Computed values

| crystal | symmetry | functional | remark | result | experiment |
|---|---|---|---|---|---|
| Ba1 Cu1 Fe1 La1 O5 | Pmm2 | r2SCAN+U | - | volumetric mass density 6.54 g/cm³; energy above the convex hull of competing phases 29 meV/atom | - |
| Ba1 Co2 O3 | Cmc2$_1$ | r2SCAN+U+rVV10 | - | site magnetic moment (max.) 2.42 Bohr magnetons; μ_0M_s 0.00 T; FM stabilisation energy against the most favourable competing order -53 meV per magnetic atom | - |
| Cu1 Gd1 K1 O3 | C2/m | r2SCAN | - | average volume per atom 14.4 Å^3/atom | - |
| Mo1 Ni1 P2 | P6$_3$/mmc | PBE | - | calculated bandgap 0.00 eV | - |
| Fe5 Li1 S8 | P$\bar{4}$2m | r2SCAN | - | average volume per atom 20.9 Å^3/atom | - |
| Ca1 Pb1 Sr1 | P4/nmm | r2SCAN | - | formation energy -0.69 eV atom⁻¹ | - |
| Ag1 Cl6 Cr1 Cs2 | R$\bar{3}$m | r2SCAN+U | - | magnetization M 0.00 μB/atom | - |
| Ba3 Ca2 O9 Ti2 | R$\bar{3}$m | r2SCAN | - | G-modulus 65 GPa; Young's modulus of elasticity 162 GPa | - |
| Cu3Ni2Au2O8 | P-1 | r2SCAN+U | - | formation energy -0.68 eV atom⁻¹ | - |
| Ba2 Co2 Cs1 F9 | R3m | r2SCAN | - | magnetization M 0.00 μB/atom | - |
| KAgPdO2 | Cmcm | HSE06 | - | magnetization M 0.00 μB/atom | - |
| BaLu2MgO5 | Pnma | HSE06 | - | calculated bandgap 5.08 eV | - |
| Fe1 O6 Sc1 Y2 | R3 | r2SCAN+U | - | volumetric mass density 5.05 g/cm³ | - |
| Mn1 Nb2 O8 Th1 | C2 | r2SCAN+U | - | formation energy -3.17 eV atom⁻¹ | - |
| C6 Gd1 Rh1 | P6/mmm | r2SCAN | the magnetic order is undecided | site magnetic moment (max.) 7.03 Bohr magnetons; μ_0M_s 0.88 T; magnitude of the spin polarization at the Fermi level 9 %; FM stabilisation energy against the most favourable competing order 1 meV per magnetic atom | - |
| Al2 Cd1 S4 | P$\bar{4}$2c | r2SCAN | - | volumetric mass density 3.06 g/cm³; E$_{coh}$ 4.00 eV atom⁻¹ | Al2 Cd1 S4 (thiogallate, I-4): density = 3.06 g/cm³ |
| Cl3 Ti1 | P6$_3$/m | PBE | - | volumetric mass density 1.77 g/cm³; energy above the convex hull of competing phases 85 meV/atom; E$_{coh}$ 3.98 eV atom⁻¹ | Cl3 Ti1 (hexagonal): density = 2.64 g/cm³ (298 K); Cl3 Ti1 (phase not stated): cohesive energy = 3.93 eV per atom (heats of formation) |
| CsNa2Au3Bi2 | P-3m1 | r2SCAN+rVV10 | - | volumetric mass density 8.00 g/cm³; energy above the convex hull of competing phases 117 meV/atom; E$_{coh}$ 2.71 eV atom⁻¹ | - |
| Bi2 Pd3 | P$\bar{6}$m2 | r2SCAN | - | magnetization M 0.00 μB/atom | - |
| Ag1 H1 S1 | P2$_1$3 | r2SCAN | - | average volume per atom 21.3 Å^3/atom | - |
| Mn1 O4 Sc1 Ti1 | C2/c | r2SCANh | - | r2SCANh band gap 1.32 eV; minimum direct gap minus fundamental gap from r2SCANh 0.21 eV | - |
| F7 Fe1 Ti1 | Imma | r2SCAN+U | - | average volume per atom 14.5 Å^3/atom | - |
| B2 Co4 Ni1 Zr3 | P4/mbm | r2SCAN | - | site magnetic moment (max.) 1.10 Bohr magnetons; μ_0M_s 0.31 T; magnitude of the spin polarization at the Fermi level 66 %; FM stabilisation energy against the most favourable competing order 15 meV per magnetic atom | - |
| Ag1 O3 Te1 | P2$_1$/m | r2SCAN+rVV10 | - | volumetric mass density 6.95 g/cm³; energy above the convex hull of competing phases -2 meV/atom; E$_{coh}$ 3.70 eV atom⁻¹ | - |